Compound, Symmetry, Method, Calculated least direct gap [eV]
titanium(III) fluoride, "Pm, monoclinic", r2SCAN+U, 1.90
Ca2ZrF8, "I-42m, tetragonal", HSE06, 8.90